ordered Cd$_{0.75}$Zn$_{0.25}$F$_{2}$, nanosheet
functional: RPBE
electron affinity: 4.30 eV

ZrSnS$_{4}$ (zirconium tin sulfide), nanosheet, in-plane uniaxial ε = +2%, ⊥ shortest lattice translation, other dimensions kept constant
functional: HSE
electron affinity: 6.15 eV

tungsten(IV) sulfide, nanosheet
functional: HSE
electron affinity: 3.97 eV

ScInSe$_{2}$Te, nanosheet
functional: GGA-PBE
remark: doubtful
electron affinity: 5.39 eV

SbAsSe$_{2}$Te, nanosheet
functional: HSE
remark: doubtful
electron affinity: 3.95 eV

SnBiSbTe$_{4}$, nanosheet
functional: HSE06@PBE
electron affinity: 4.25 eV

platinum disulphide, nanosheet
functional: r²SCAN
electron affinity: 4.63 eV

MgP$_{2}$SnS$_{6}$, nanosheet, isotropic in-plane strain of -0.8%
functional: HSE06@PBE
electron affinity: 3.46 eV

YTe$_{2}$I$_{2}$, nanosheet
functional: r²SCAN
electron affinity: 4.55 eV

indium(II) sulfide, nanosheet, +1.5% in-plane uniaxial strain perpendicular to the shortest lattice vector
functional: LDA
electron affinity: 4.85 eV

MoTeSe, nanosheet
functional: r²SCAN
electron affinity: 3.89 eV

chromic chloride, nanosheet
functional: LDA
electron affinity: 4.93 eV

stannous sulfide, nanosheet, +1.6% uniaxial strain along the shortest lattice vector
functional: LDA
remark: doubtful: the k-points may have missed a band edge, or a crossing of bands
electron affinity: 3.47 eV

Sn2ZnO3, sheet, +4% biaxial strain in its plane
functional: GGA-PBE
electron affinity: 2.86 eV

WSeTe, sheet
functional: MS2
remark: doubtful
electron affinity: 3.24 eV

ordered GaTe$_{0.5}$Se$_{0.5}$, nanosheet, isotropic in-plane strain of +0.5%
functional: r²SCAN
remark: doubtful
electron affinity: 4.12 eV

MoS2, sheet, on the lattice of MoSe2
functional: r²SCAN
electron affinity: 5.06 eV

Sb$_{2}$Te$_{2}$S, nanosheet
functional: GGA-PBEsol
electron affinity: 4.41 eV

GaS, sheet, on the lattice of GaSe
functional: GGA-PBE
electron affinity: 4.84 eV

Sb6SSe4Te4, sheet
functional: LAK
remark: doubtful
electron affinity: 4.36 eV

ordered InTe$_{0.5}$Se$_{0.5}$, nanosheet, -2% in-plane uniaxial strain perpendicular to the shortest lattice vector
functional: LDA
remark: doubtful
electron affinity: 4.26 eV

NbWReS$_{6}$ (niobium tungsten rhenium sulfide), nanosheet
functional: GGA-PBE
electron affinity: 4.43 eV

ordered W$_{0.5}$Mo$_{0.5}$S$_{2}$, nanosheet, isotropic in-plane strain of -1.5%
functional: HSE06@PBE
electron affinity: 3.57 eV

SnGeO2, sheet
functional: rev-vdW-DF2
electron affinity: 4.04 eV

Hf$_{4}$P$_{2}$Se$_{3}$OCl$_{2}$, nanosheet
functional: GGA-PBEsol
remark: doubtful
electron affinity: 4.94 eV

In2SeS, sheet, -1.5% biaxial strain in its plane
functional: GGA-PBEsol
remark: doubtful
electron affinity: 4.28 eV

indium(II) selenide, nanosheet, isotropic in-plane strain of +1.2%
functional: HSE
electron affinity: 4.38 eV

mercury diiodide, nanosheet
functional: GGA-PBEsol
electron affinity: 4.20 eV

BiSbSTe$_{2}$, nanosheet, isotropic in-plane strain of +1%
functional: revPBE
electron affinity: 4.48 eV

scandium sesquitelluride, nanosheet
functional: HSE
electron affinity: 4.47 eV

ordered ZrS$_{0.5}$Se$_{1.5}$, nanosheet
functional: r2SCAN+rVV10
electron affinity: 5.17 eV

SbGaSe$_{2}$Te, nanosheet, isotropic in-plane strain of +0.5%
functional: PW91
remark: doubtful
electron affinity: 4.47 eV